First-principles data

With rev-vdW-DF2, we obtain for monoclinic ordered SnS₁.₅Se₀.₅ [C2/m, no. 12] (biaxial ε∥ = +2%, (001) plane) a reciprocal of the direction-averaged inverse hole effective mass of 0.887 m_e, a strain-induced change in total energy of 4.250 meV per atom and an average in-plane stress (tensile positive) of 1.405 GPa.

With PBEsol, we obtain for orthorhombic AlGa₂B₂N₅ [Imm2, no. 44] (under +1.8% shear between [010] and [001]) (remark: doubtful) a reciprocal of the direction-averaged inverse hole effective mass of 0.809 m_e.

With PBEsol, we obtain for rhombohedral Au₃LiNa₂C₆ [R32, no. 155] a reciprocal of the direction-averaged inverse hole effective mass of 0.916 m_e and a 50th-percentile optical transition energy of 4.603 eV.

With GFN1-xTB (tight binding), we obtain for tetragonal PbGeSi₄N₈ [I4̄, no. 82] (under +1.5% shear between [100] and [001]) (remark: doubtful) a reciprocal of the direction-averaged inverse hole effective mass of 1.937 m_e.

Calculations on rhombohedral AgRbF₆ [R3̄m, no. 166] with LDA yield a reciprocal of the direction-averaged inverse hole effective mass of 4.091 m_e.

With TASK, we obtain for orthorhombic YBa₄SbSe₈ [Cmmm, no. 65] (remark: doubtful: the gap is so narrow that the bands may be inverted) a reciprocal of the direction-averaged inverse hole effective mass of 0.964 m_e.

With TASK, we obtain for trigonal AlSiO₃ [P3̄1m, no. 162] (uniaxial strain ∥ [11̄00]: +2%) a reciprocal of the direction-averaged inverse hole effective mass of 0.886 m_e.

With PBEsol+D3, we obtain for In2GaAlN4 [Imm2] (-1% biaxial strain in the (001) plane) a reciprocal of the direction-averaged inverse hole effective mass of 0.687 m_e.

Calculations on triclinic C₁₆H₄Br₄N₄ [P1̄, no. 2] with vdW-DF2 (remark: doubtful) yield a reciprocal of the direction-averaged inverse hole effective mass of 1.107 m_e.

With GLLB-SC, we obtain for tetragonal HgCdMg₂Te₄ [I4̄, no. 82] a reciprocal of the direction-averaged inverse hole effective mass of 0.331 m_e.

With N12-SX, we obtain for triclinic Se₂S [P1, no. 1] (biaxial ε∥ = -1.2%, (001) plane) (remark: doubtful) a reciprocal of the direction-averaged inverse hole effective mass of 1.351 m_e.

With vdW-DF3-opt1, we obtain for fcc Ar [Fm-3m] (at 1.5 GPa) (remark: doubtful) a reciprocal of the direction-averaged inverse hole effective mass of 1.743 m_e.

With r²SCAN+D3(BJ)-ATM, we obtain for C18H16N2O4 [P-1] (at 3 GPa) (remark: doubtful) a reciprocal of the direction-averaged inverse hole effective mass of 3.660 m_e.

With PBEsol, we obtain for monoclinic Nb₂Rb₃S₁₁ [C2/c, no. 15] (using the K₃Nb₂S₁₁ cell parameters) (remark: doubtful) a reciprocal of the direction-averaged inverse hole effective mass of 6.964 m_e.

Calculations on delafossite ScCuO2 [R-3m] (+4.5% biaxial strain in the (11-20) plane) with TASK (remark: doubtful) yield a reciprocal of the direction-averaged inverse hole effective mass of 1.181 m_e.

With r2SCAN, we obtain for hexagonal TlY₂CsTe₄ [P6̄m2, no. 187] (biaxial ε∥ = +2.4%, (0001) plane) a reciprocal of the direction-averaged inverse hole effective mass of 0.636 m_e, a strain-induced change in total energy of 7.339 meV per atom and an average in-plane stress (tensile positive) of 1.301 GPa.